Computed values

Within DFT (r2SCAN), a Ga atom (bonded to 4 O; 3.53 Å from the defect) at an O vacancy holding one H (charge +1; as H on metal; the missing O was bonded to 1 In and 2 Ga; nearest metals Ga at 1.7 Å, In at 2.2 Å, Ga at 2.5 Å, Zn at 3.0 Å and Ga at 3.5 Å) in a-InGaZnO4 at a low density of 5.53 g/cm³ (remark: such values missed their lab check; a learned potential made the glass) is found to have a gallium-71 quadrupolar coupling C_Q of 12.3 MHz and a quadrupolar asymmetry parameter ηQ of 0.71.